DFT results

hexagonal WC (P-6m2) (+2.25% biaxial strain in the (10-10) plane) was studied in DFT-PBEsol (remark: without LO-TO splitting), where its highest zone-center phonon frequency equals 596 cm⁻¹.
Within DFT-PBEsol, LuYO3 (P3m1) (remark: without LO-TO splitting) is found to have a highest zone-center phonon frequency of 519 cm⁻¹.